DFT results

formula & case & theory & remark & average Bader charge of 2 Mg atoms 4.4 Å from the defect center [e] & QTAIM charge of a single Mg atom 5.4 Å away from the defect centre [e] \\
\hline
B1 MgO & complex of an O vacancy and a Ga-for-Mg substitution, charge -1 & r²SCAN & leaves out electrons in basins with no nucleus & 1.67 & 1.66 \\